## Be₄TeO₇ (F4̄3m, No. 216)
r2SCAN results
calculated Eg^dir: 2.149 eV